[transition-state theory on RPBE] a single Pt adatom at an A step (with a square microfacet) of Ni(111) (remark: the same calculation in r2SCAN+rVV10 missed its lab check on barriers): per-path rate constant for interlayer hopping down the step at 25 °C = 12 s⁻¹, per-path rate constant for interlayer hopping down the step at 100 °C = 2100 s⁻¹, per-path rate constant for interlayer hopping down the step at 250 °C = 730000 s⁻¹, per-path rate constant for interlayer hopping down the step at 400 °C = 1.9e+07 s⁻¹
[HSE06-D3(BJ)//r2SCAN+rVV10] OH-terminated α-cristobalite SiO2(101), 4.9 single SiOH/nm², reaction O-WCl4* + H2O2 → O-WCl3(OOH)* + HCl (co-reactant's ligand exchange; following O-H* + WCl5 → O-WCl4* + HCl; the grafted W is bonded to one O and one OH of the surface), 1.63 nm² surface cell (remark: r2SCAN+rVV10 missed its lab check on barriers; a lower path may exist; the saddle may be that of another motion): E_a (relative to the adsorbed state) = 1.18 eV, E_TS − E(separated reactants) = -0.03 eV, reverse barrier height with respect to an intermediate = 0.30 eV, overall energy barrier including desorption (largest rise from any state to a later one) = 1.23 eV
[HSE06 hybrid DFT] ferroelectric orthorhombic hafnium oxide, Zr dopant on a Hf site paired with a Ti dopant on a Hf site, charge -2, spin 1, about C1 symmetry, nucleus: O with 1 Zr at 2.04 Å and 2 Hf at 2.10 to 2.14 Å, 3.56 Å from the atom with the most spin (remark: the electron may be partly the host's own): isotropic ¹⁷O hyperfine constant A_iso = -2.62 MHz, uniaxial hyperfine constant b of the oxygen-17 nucleus (A∥ = a + 2b) = -0.62 MHz, nuclear quadrupole coupling constant of ¹⁷O = 1.43 MHz, EFG asymmetry parameter η = 0.59, ∫(ρ↑ − ρ↓) dV over the atom's Voronoi cell = 0.012 electrons, s-orbital spin population in the atom's PAW sphere = 0.001 electrons
[optB88-vdW//rev-vdW-DF2] Ir(211) surface step H2O(a) → OH(a) + H(a) (1.6 MeCp/nm² preadsorbed), surface cell area 1.82 nm² (remark: the same calculation in rev-vdW-DF2 missed its lab check on clean surfaces' barriers): energy barrier for the surface reaction from the adsorbed initial state = 0.58 eV, reverse activation barrier from the separately adsorbed products = 1.30 eV
[HSE06//r2SCAN+rVV10] silicon (111) surface, fully fluorine-terminated with one F per top Si atom, after adsorbing 10.4 F per nm², removal of one surface atom as SiF3(g), 1.15 nm² surface cell (remark: not checked against measurements; a rebuilt layer, which a real surface needn't reach; an upper bound): energy cost of removal at the easiest site found, with any ligands abstracted from the surface = 2.24 eV
[DFT (PBEsol)] AlN in the flat-layer P6_3/mmc-type hexagonal structure (planarity imposed), with Zn on 16.7% and Zr on 16.7% of cation sites, ε_xx = ε_yy = +2% referred to the wurtzite phase's (0001) plane, one SQS realization, Al32Zn8Zr8N48 (remark: not checked against measurements): a = 3.290 Å, c = 4.511 Å
[HSE06 hybrid DFT] 4H-silicon carbide, F at an interstitial site paired with a vanadium dopant on a Si site, 4H polytype, charge +1, spin 1/2, on the quasi-cubic site of Si, about C1 symmetry, nucleus: V with 1 F at 1.85 Å, 4 C at 1.91 to 2.14 Å and 3 Si at 2.52 to 2.57 Å, part of the defect and with the most spin (remark: not checked against measurements; the sign means little, as η is near 1): quadrupole coupling constant e²qQ/h for ⁵¹V = -5.17 MHz, EFG asymmetry parameter η = 0.96
[r2SCAN+rVV10] single Pb atom on free-standing 1H-MoS2 monolayer with a double O_S substitution at one S column (remark: not checked against measurements; assumes that the spin changes freely): ΔE‡ for passage through the sheet, relative to the landing site = 6.91 eV